First-principles data

With r2SCAN with HSE06's shift, we obtain for amorphous Ge14Se36Te50 (remark: a learned potential made the glass; this method failed a lab check: Tauc gap, between like materials) a calculated Tauc gap of 0.883 eV.
Calculations on non-crystalline Ti0.58Si0.33Nb0.09O2.04 with r2SCAN with HSE06's shift (remark: a learned potential made the glass) yield a calculated Tauc gap of 4.34 eV and a refractive index at 633 nm of 2.020.
With r2SCAN with HSE06's shift, we obtain for amorphous Sb0.5Se0.5 (remark: a learned potential made the glass; this method failed a lab check: Tauc gap, between like materials) a calculated Tauc gap of 0.908 eV.
Calculations on amorphous Bi0.66Nb0.34O1.84 with r2SCAN with HSE06's shift (remark: a learned potential made the glass) yield a calculated Tauc gap of 3.51 eV and a refractive index at 633 nm of 2.304.
With r2SCAN with HSE06's shift, we obtain for amorphous Zn53Ge30W17 oxide (remark: a learned potential made the glass) a calculated Tauc gap of 3.91 eV and a refractive index at 633 nm of 1.907.
With r2SCAN with HSE06's shift, we obtain for amorphous In0.8W0.2O1.8 (remark: a learned potential made the glass) a calculated Tauc gap of 3.09 eV and a refractive index at 633 nm of 2.082.
With r2SCAN with HSE06's shift, we obtain for amorphous Al0.5Si0.5OxNy (N/(N+O) = 0.06) (remark: a learned potential made the glass) a calculated Tauc gap of 6.05 eV and a refractive index at 633 nm of 1.603.
Calculations on amorphous B0.43Si0.32Na0.25O1.41 with r2SCAN with HSE06's shift (remark: a learned potential made the glass) yield a calculated Tauc gap of 6.92 eV and a refractive index at 633 nm of 1.474.
With r2SCAN with HSE06's shift, we obtain for amorphous Ta0.5Ti0.35Pb0.15O2.1 (remark: a learned potential made the glass) a calculated Tauc gap of 4.13 eV and a refractive index at 633 nm of 2.225.
With r2SCAN with HSE06's shift, we obtain for amorphous Ge0.3Te0.3As0.2Sb0.2 (remark: a learned potential made the glass; this method failed a lab check: Tauc gap, between like materials) a calculated Tauc gap of 0.378 eV.
Calculations on amorphous Te0.5S0.4Si0.1 with r2SCAN with HSE06's shift (remark: a learned potential made the glass; this method failed a lab check: Tauc gap, between like materials) yield a calculated Tauc gap of 0.824 eV.
Calculations on amorphous Si51B49 oxynitride with 26% N with r2SCAN with HSE06's shift (remark: a learned potential made the glass) yield a calculated Tauc gap of 5.41 eV and a refractive index at 633 nm of 1.559.
With r2SCAN with HSE06's shift, we obtain for amorphous Si53B47 oxynitride with 45% N (remark: a learned potential made the glass) a calculated Tauc gap of 5.11 eV and a refractive index at 633 nm of 1.666.
Calculations on amorphous Si0.57Y0.3Al0.13O1.785 with r2SCAN with HSE06's shift (remark: a learned potential made the glass) yield a calculated Tauc gap of 6.47 eV and a refractive index at 633 nm of 1.675.
Calculations on amorphous Hf0.66Ti0.29Zr0.05O2 with r2SCAN with HSE06's shift (remark: a learned potential made the glass) yield a calculated Tauc gap of 4.36 eV and a refractive index at 633 nm of 2.178.
With r2SCAN with HSE06's shift, we obtain for amorphous Si80B20 oxynitride with 60% N (remark: a learned potential made the glass) a calculated Tauc gap of 4.64 eV and a refractive index at 633 nm of 1.793.